[HSE06] Rh₂Cu₃ (space group I4/mmm, #139) (remark: doubtful): magnetic moment = 0.46 μB/atom